Task: estimate the DFT (r2SCAN) result for MoNaSbO₅ (space group P2₁/c, monoclinic).
Answer: average QTAIM atomic volume of Na 8.8 Å3, average QTAIM atomic volume of Mo 11.1 Å3, average QTAIM atomic volume of Sb 21.5 Å3 and average QTAIM atomic volume of O 17.4 Å3